{"compound": "ordered In0.2Al0.8N", "space_group": "#44", "system": "under biaxial strain of -3% in the (001) plane", "method": "PBEsol", "lowest optical phonon at the zone centre (negative if imaginary) [cm⁻¹]": 105.7, "mean lattice thermal conductivity at 300 K [W/(m K)]": 85.76, "mean lattice thermal conductivity at 300 K with a single isotope of each element [W/(m K)]": 86.10}
{"compound": "K3ClBr2", "space_group": "#164", "system": "under 2 GPa pressure", "method": "PBEsol", "lowest optical phonon at the zone centre (negative if imaginary) [cm⁻¹]": 69.25, "mean electronic relative permittivity": 2.668, "long-wavelength refractive index (mean over directions)": 1.633, "birefringence (extraordinary less ordinary index)": -0.003}
{"compound": "Fe3PbSi2 (iron lead silicide)", "space_group": "#187", "method": "MACE-MPA-0 (machine-learned potential)", "lowest optical phonon at the zone centre (negative if imaginary) [cm⁻¹]": 105.2}
{"compound": "AlB4N3P2", "space_group": "#160", "method": "r2SCAN", "lowest optical phonon at the zone centre (negative if imaginary) [cm⁻¹]": 162.0}
{"compound": "MgCdZnTe3 (magnesium cadmium zinc telluride)", "space_group": "#1", "method": "MACE-MPA-0+D3(BJ) (machine-learned potential)", "lowest optical phonon at the zone centre (negative if imaginary) [cm⁻¹]": 29.11}
{"compound": "NaCaLuH6", "space_group": "P-6", "system": "-1% biaxial strain in the (0001) plane", "method": "r2SCAN", "lowest optical phonon at the zone centre (negative if imaginary) [cm⁻¹]": 47.67, "mean electronic relative permittivity": 4.227, "long-wavelength refractive index (mean over directions)": 2.056, "birefringence (extraordinary less ordinary index)": 0.037}
{"compound": "Hf4PdPt3Ge4 (hafnium palladium platinum germanide)", "space_group": "#215", "system": "keeping the Ti4PdPt3Ge4 lattice", "method": "r2SCAN", "lowest optical phonon at the zone centre (negative if imaginary) [cm⁻¹]": 105.3}
{"compound": "Sr3In2O5Se", "space_group": "#123", "method": "HSE06", "lowest optical phonon at the zone centre (negative if imaginary) [cm⁻¹]": -84.39}
{"compound": "V2Pd intermetallic", "space_group": "#129", "method": "PET-OMat-S (machine-learned potential)", "lowest optical phonon at the zone centre (negative if imaginary) [cm⁻¹]": 82.54}
{"compound": "Pb4SSe2Te", "space_group": "R3m", "method": "HSE06", "lowest optical phonon at the zone centre (negative if imaginary) [cm⁻¹]": 15.74}
{"compound": "BaCaAu2Ag2", "space_group": "P-3m1", "method": "PBEsol", "lowest optical phonon at the zone centre (negative if imaginary) [cm⁻¹]": 49.76}
{"compound": "Ni3Cu", "space_group": "I4/mmm", "method": "HSE06", "lowest optical phonon at the zone centre (negative if imaginary) [cm⁻¹]": 197.6}
{"compound": "Li3VSe2Te2", "space_group": "#35", "system": "keeping the Li3NbSe2Te2 lattice", "method": "MACE-MPA-0 (machine-learned potential)", "lowest optical phonon at the zone centre (negative if imaginary) [cm⁻¹]": 44.20}
{"compound": "wurtzite InSb", "system": "under +5.4% shear between [1-100] and [0001]", "method": "PET-OMat-S (machine-learned potential)", "lowest optical phonon at the zone centre (negative if imaginary) [cm⁻¹]": 30.65}
{"compound": "LaGaSe2", "space_group": "P21", "system": "+3% biaxial strain in the (001) plane, other dimensions held", "method": "MACE-MPA-0 (machine-learned potential)", "lowest optical phonon at the zone centre (negative if imaginary) [cm⁻¹]": 45.64}
{"compound": "ordered Nb0.5Ta0.5Mo2", "space_group": "#35", "method": "SevenNet-l3i5 (machine-learned potential)", "lowest optical phonon at the zone centre (negative if imaginary) [cm⁻¹]": 37.65}